Within optB86b-vdW, cubic Ag<sub>3</sub>TeO<sub>4</sub>F in P-43m is found to have an atomic volume of 15.7 Å3/atom.
tetragonal AgAuSn in I4mm was studied in OFR2, where its atomic volume equals 19.5 Å3/atom.
MgHgS2 in P-4m2 (at 2 GPa) was studied in PET-OMat-S (machine-learned potential), where its atomic volume equals 24.1 Å3/atom.
hexagonal MgCo<sub>5</sub> in P-62m was studied in AM05, where its atomic volume equals 11.2 Å3/atom.